reactant complex of the gas-phase reaction Al(CH3CH(CH3)O)(CH3)2 + cyclo[OSiH2OSiH2OSiH2] → Al(OSiH2OSiH2OSiH2CH3)(CH3CH(CH3)O)(CH3), singlet; second reactant: a molecular model of a siloxane ring of three Si; surface modeled: silica by ωB97M-V//ωB97X-D3(BJ) (remark: not checked against measurements) -> ΔH(298 K) relative to separated reactants -96.2 kJ/mol
WCl5···HN(CH3)2 reactant complex on the gas-phase protonolysis pathway to W(N(CH3)2)Cl4 + HCl, S = 1/2 by ωB97M-V//ωB97X-D3(BJ) (remark: not checked against measurements; strong spin-orbit coupling is left out) -> ΔH(298 K) relative to separated reactants -131.7 kJ/mol
the reactant complex of the gas-phase abstraction Ir(acac)(cod) + H → Ir(cyclo[CH2CH2CHCHCH2CHCHCH])(acac) + H2, doublet; acac: acetylacetonate, cod: 1,5-cyclooctadiene by PBE0-D3(BJ)//ωB97X-D3(BJ) (remark: not checked against measurements) -> ΔH(298 K) relative to separated reactants -125.5 kJ/mol
the reactant complex of the gas-phase insertion TaF5 + SiCl2 → Ta(SiCl2F)F4, singlet by ωB97M-V//ωB97X-D3(BJ) (remark: not checked against measurements) -> ΔH(298 K) relative to separated reactants -72.8 kJ/mol
intermediate of the gas-phase reaction HN(CH3)2 + Si(OH)3(Si(OH)3) → SiH(OH)3 + Si(OH)3(N(CH3)2), singlet, whose only reacting bonds are the old H-N and the new Si-N; second reactant: a molecular model of an oxygen vacancy, which is an Si-Si bond; surface modeled: silica by PW6B95-D3(BJ)//ωB97X-D3(BJ) (remark: not checked against measurements) -> ΔH(298 K) relative to separated reactants 32.1 kJ/mol
the reactant complex of the gas-phase reaction Ti(N(CH3)2)4 + SiH(NH2)3 → TiH(N(CH3)2)3 + Si(NH2)3(N(CH3)2), singlet; second reactant: a molecular model of a hydride on nitride; surface modeled: silicon nitride by PW6B95-D3(BJ)//ωB97X-D3(BJ) (remark: not checked against measurements) -> ΔH(298 K) relative to separated reactants -19.8 kJ/mol
product complex of the gas-phase ligand exchange InCp + AlCl3 → InCl + AlCpCl2, in the singlet electronic state by PBE0-D3(BJ)//ωB97X-D3(BJ) (remark: not checked against measurements) -> ΔH(298 K) relative to separated reactants -98.8 kJ/mol
the product complex of the gas-phase silylation MoO2F2 + SiH2Cl2 → MoO2(SiHCl2)F + HF, singlet by PBE0-D3(BJ)//ωB97X-D3(BJ) (remark: not checked against measurements) -> ΔH(298 K) relative to separated reactants 73.9 kJ/mol